Within r2SCAN, TiAgCuAl [F-43m] is found to have a theoretical band gap of 0.00 eV.
ordered Ga0.2Al0.8As [I-4m2] was studied in HSE06, where its theoretical band gap equals 2.09 eV.